According to r2SCAN+rVV10, SbAsSe3 (space group Pnma, no. 62) has a CB effective mass m_n* within the layers of 0.13 m_e, an electron effective mass m_n* (density of states) of 0.37 m_e, an effective density of states for electrons at T = 300 K of 5.7e+18 cm⁻³, an E_CB2 − E_CB1 of 0.00 eV, an effective mass of holes of 0.78 m_e and an in-plane hole mass of 0.78 m_e. At the r2SCAN+rVV10 level, PtTeSe4 (space group C2/m) shows a CB effective mass m_n* within the layers of 0.36 m_e, an electron effective mass m_n* (density of states) of 0.86 m_e, an effective density of states for electrons at T = 300 K of 2e+19 cm⁻³, an E_CB2 − E_CB1 of 0.78 eV, an effective mass of holes of 0.52 m_e and an in-plane hole mass of 0.47 m_e. According to r2SCAN+rVV10, Sn2O3 (space group C2/m, no. 12) has a CB effective mass m_n* within the layers of 0.38 m_e, an electron effective mass m_n* (density of states) of 0.58 m_e, an effective density of states for electrons at T = 300 K of 1.1e+19 cm⁻³, an E_CB2 − E_CB1 of 0.88 eV, an effective mass of holes of 1.0 m_e and an in-plane hole mass of 0.93 m_e. At the r2SCAN+U+rVV10 level, Mg2NiBr6 (space group C2/m, no. 12) shows a CB effective mass m_n* within the layers of 3.7 m_e, an electron effective mass m_n* (density of states) of 10 m_e, an effective density of states for electrons at T = 300 K of 8.1e+20 cm⁻³, an energy distance to the next-lowest conduction band with the same spin orientation of 0.01 eV, an effective mass of holes of 1.6 m_e and an in-plane hole mass of 1.1 m_e. According to r2SCAN+rVV10, AgCdCl6 (space group P-1, no. 2) has a CB effective mass m_n* within the layers of 34 m_e, an electron effective mass m_n* (density of states) of 15 m_e, an effective density of states for electrons at T = 300 K of 1.4e+21 cm⁻³, an energy distance to the next-lowest conduction band with the same spin orientation of 2.04 eV, an effective mass of holes of 7.8 m_e and an in-plane hole mass of 13 m_e. At the r2SCAN+rVV10 level, LiRuCl6 (space group C2/m) shows a CB effective mass m_n* within the layers of 2.9 m_e, an electron effective mass m_n* (density of states) of 5.6 m_e, an effective density of states for electrons at T = 300 K of 3.4e+20 cm⁻³, an energy distance to the next-lowest conduction band with the same spin orientation of 0.14 eV, an effective mass of holes of 1.5 m_e and an in-plane hole mass of 1.0 m_e. According to r2SCAN+U+rVV10, BaMnGe2Cl8 (space group P-1) has a CB effective mass m_n* within the layers of 0.66 m_e, an electron effective mass m_n* (density of states) of 1.1 m_e, an effective density of states for electrons at T = 300 K of 2.9e+19 cm⁻³, an energy distance to the next-lowest conduction band with the same spin orientation of 0.15 eV, an energy distance to the bottom of the conduction band of opposite spin of 0.08 eV and an effective mass of holes of 7.2 m_e. According to r2SCAN+rVV10, C6H13N3O11P2Zn2 (space group P-1, no. 2) has a CB effective mass m_n* within the layers of 46 m_e, an electron effective mass m_n* (density of states) of 16 m_e, an effective density of states for electrons at T = 300 K of 1.6e+21 cm⁻³, an E_CB2 − E_CB1 of 0.00 eV, an effective mass of holes of 16 m_e and an in-plane hole mass of 23 m_e.